Calculated properties

The (102) surface of stannite CuZn2GaSe4 (space group I-42m) (slab: large) was studied in the study of adsorption in HSE06+D4 (starting from r²SCAN's structures), where its H2O adsorption energy (HSE06+D4) equals -0.96 eV. The (10-1) surface of brannerite-type CdV2O6 (space group C2/m) was studied in the study of adsorption in HSE06+D4 (starting from r²SCAN's structures), where its H2O adsorption energy (HSE06+D4) equals -0.68 eV, its NH3 adsorption energy (HSE06+D4) equals -0.95 eV and its E_ads(H2O) − E_ads(NH3) (HSE06+D4) equals 0.27 eV.